Simulation summary

α-Al₂O₃ (R-3c), Mg_{Al} defect, charge +1, spin 1, about C1 symmetry, nucleus: O with 3 Al at 1.86 to 2.04 Å, 6.18 Å from the atom with the most spin; PBEsol on HSE06 geometries; isotropic ¹⁷O hyperfine coupling a -10.9 MHz; axial ¹⁷O hyperfine coupling b (A∥ = a + 2b) -34.7 MHz; quadrupole coupling eQVzz/h of ¹⁷O -6.90 MHz; net spin on the atom (in its Voronoi cell) 0.446 electrons
monoclinic HfO2 (P21/c), vacancy of Hf next to a vacancy of O, charge -3, spin 1/2, on the O site with 3 Hf at a mean 2.08 Å, about C1 symmetry, nucleus: O with 2 Hf at 1.93 Å, 3.74 Å from the atom with the most spin; HSE06; isotropic ¹⁷O hyperfine coupling a -5.56 MHz; axial ¹⁷O hyperfine coupling b (A∥ = a + 2b) -1.22 MHz; quadrupole coupling eQVzz/h of ¹⁷O 1.61 MHz; field-gradient asymmetry η 0.70; net spin on the atom (in its Voronoi cell) 0.025 electrons; net s spin on the atom (in its PAW sphere) 0.001 electrons
quartz (SiO₂) (P3₂21), Nᵢ defect, charge 0, spin 1/2, about C1 symmetry, nucleus: O with 2 Si at 1.60 to 1.61 Å, 2.65 Å from the atom with the most spin; r2SCAN on HSE06 geometries (remark: in a test radical the isotropic part was over 25% off the all-electron value); isotropic ¹⁷O hyperfine coupling a -7.55 MHz; axial ¹⁷O hyperfine coupling b (A∥ = a + 2b) -1.91 MHz
monoclinic ZrO₂ (P2₁/c), Fe_{Zr} defect, charge +1, spin 5/2, about C1 symmetry, nucleus: O with 1 Fe at 1.87 Å and 2 Zr at 2.11 Å, 1.87 Å from the atom with the most spin; DD-PBE0 on HSE06 geometries; isotropic ¹⁷O hyperfine coupling a -2.98 MHz; axial ¹⁷O hyperfine coupling b (A∥ = a + 2b) 3.24 MHz; quadrupole coupling eQVzz/h of ¹⁷O -5.14 MHz; net spin on the atom (in its Voronoi cell) 0.011 electrons
monoclinic hafnium zirconium oxide HfZrO₄ (Pc), Ti_{Hf} defect, polar orthorhombic phase, Hf and Zr in alternate (001) planes, charge -1, spin 1/2, about C1 symmetry, nucleus: O with 2 Zr at 2.12 to 2.24 Å, 1 Ti at 2.14 Å and 1 Hf at 2.21 Å, 2.14 Å from the atom with the most spin; DD-PBE0 on HSE06 geometries; isotropic ¹⁷O hyperfine coupling a 2.22 MHz; axial ¹⁷O hyperfine coupling b (A∥ = a + 2b) -1.86 MHz; quadrupole coupling eQVzz/h of ¹⁷O -0.76 MHz; net spin on the atom (in its Voronoi cell) 0.016 electrons